Simulation summary

B3LYP-D4/C-PCM with no outer waters run on aqueous [HfCl2(OH)2(H2O)2], distorted octahedral, singlet finished: bond length r(O-H) at the H bearing the most positive charge = 0.972 Å, zero-point energy = 193.4 kJ/mol, coordination number of Hf = 6
r2SCAN ΔSCF on HSE06 geometries run on amorphous Al2O3 on amorphous InGaZnO4, Ga atom (bonded to 3 O at 1.83 to 1.98 Å and 1 N at 1.89 Å; bonded to the added N; 3.9 Å into the amorphous InGaZnO4 from the interface) at an O vacancy with added N (charge -1; 2.5 Å into the amorphous InGaZnO4 from the interface) in a stack (remark: atoms' shifts narrowly missed their lab check; one small model of the interface; includes a wider rearrangement of the stack) finished: Ga 2p binding energy shift with respect to the same atom without the defect = -0.63 eV